First-principles data

According to DFT-HSE06, FOTl (Pca21) has a calculated energy gap of 0.6 eV.

At the DFT-r2SCAN level, GaMgPd2 (Fm-3m) shows an E_form of -0.7 eV/atom.

According to DFT-r2SCAN, AlCoO5Sr2 (Cc) has a maximum magnetic moment on an individual atom of 2.73 Bohr magnetons, a spontaneous magnetization of 0.00 T and an energy of the lowest non-ferromagnetic order relative to the ferromagnetic state of -101.2 meV per magnetic atom.

According to DFT-r2SCAN, As2O6Zr (R-3) has an E_form of -2.0 eV/atom.

At the r²SCAN+U level, La2NiO6Rh (P21/m) shows a maximum magnetic moment on an individual atom of 1.64 Bohr magnetons, a spontaneous magnetization of 0.00 T and an energy of the lowest non-ferromagnetic order relative to the ferromagnetic state of -24 meV per magnetic atom.

At the DFT-r2SCAN level, Al5Pr2Si (Amm2) shows a bulk modulus K of 72 GPa.

According to DFT-r2SCAN, O3U (Cmcm) has a total magnetic moment per atom of 0.0 μB per atom.

According to r²SCAN+U, MnCrGeO6 (C2/m) (remark: the magnetic order is undecided) has a total magnetic moment per atom of 0.0 μB per atom.

At the r²SCAN+rVV10 level, RbGdTe4 (P4/nbm) shows a calculated E_g^dir of 0.63 eV.

At the DFT-r2SCAN level, LiRh (Pm-3m) shows a maximum magnetic moment on an individual atom of 0.37 Bohr magnetons, a spontaneous magnetization of 0.18 T, a magnitude of the spin polarisation of the Fermi-level density of states of 35 % and an energy of the lowest non-ferromagnetic order relative to the ferromagnetic state of 3 meV per magnetic atom.

According to DFT-PBEsol, AlNaO2 (Pna21) has a total magnetic moment per atom of 0.0 μB per atom.

At the DFT-HSE06 level, AlF5Mg (Immm) shows a total magnetic moment per atom of 0.0 μB per atom.

At the DFT-r2SCAN level, Ba2BeSi2O7 (P-421m) shows an average volume per atom of 14 Å3/atom.

At the DFT-PBE level, CaGaN (P4/nmm) shows a mass density of 4.22 g/cm^3, an E_hull (compound itself excluded from the hull) of -39 meV/atom, a cohesive energy (E_coh) of 3.98 eV/atom and a total density of states (TDOS) at E_F of 0.15 per eV per atom. In experiments on CaGaN (phase not stated), the density is 4.268 g/cm³ (tetragonal, X-ray density).

According to r²SCAN+rVV10, Cs2HgO4Sn (I-4) has a total magnetic moment per atom of 0.0 μB per atom.

According to a learned potential, on a structure that the potential relaxed and DFT didn't, Ge4Na3O12Sb (C2/m) has a volume after relaxation with a machine-learning interatomic potential instead of DFT of 10.11 Å3/atom, an E_f (MLIP energy and geometry, not DFT-relaxed) of -1.898 eV/atom and a MLP-predicted formation energy with respect to competing phases for a structure relaxed by the MLP only, without DFT of 112 meV/atom.